regular Si-Si bond with added 2 H near the interface of SiO2 on Si(001), 0.2 Å into the amorphous SiO2 from interface 2; r2SCAN (remark: one site in one model; not checked against measurements); binding energy (positive if bound) relative to 2 separate atoms of interstitial H 7.1 Å into the Si (Fermi level at the VBM of Si) 1.70 eV; binding energy (positive if bound) relative to 2 separate atoms of interstitial H 7.1 Å into the Si (Fermi level at mid-gap of Si) 2.46 eV; binding energy (positive if bound) relative to 2 separate atoms of interstitial H 7.1 Å into the Si (Fermi level at the CBM of Si) 2.49 eV